{"formula": "substitutional W (Si site) at the (011) twin boundary of NiSi in the MnP structure", "case": "3.01 at/nm² of solute", "xc": "r²SCAN", "remark": "the solute changed the boundary's structure", "shortest W-Ni contact [Å]": 2.51, "shortest W-Si contact [Å]": 2.62, "net atomic charge of the W solute from Bader analysis [e]": 0.70, "dilation normal to the GB plane relative to the clean GB [Å]": 0.19}